crystal	space group	theory	remark	energy relative to the composition-weighted average of Ag₃O and Cu₃O in their P3̄1m forms [meV atom⁻¹]
Ag₂CuO	C2/m	r2SCAN+D4	doubtful: it includes the strain energy of another functional's geometry	14.33
AgCu₅O₂	Cm	MACE-MPA-0 (machine-learned potential)	doubtful: the cell and its end members may not have kept one structure	7.727
Ag₃Cu₃O₂	P1	r2SCAN+D4	doubtful: it includes the strain energy of another functional's geometry	28.95